formula & space group & case & method & remark & spin population summed over all As atoms [electrons] & spin population summed over all Ga atoms [electrons] & spin population summed over all W atoms [electrons] \\
\hline
zinc-blende GaAs & F-43m & W on Ga's site, charge 0, spin 1/2, about D2d symmetry & HSE & the ground state is unsure & 0.04 & 0.13 & 0.83 \\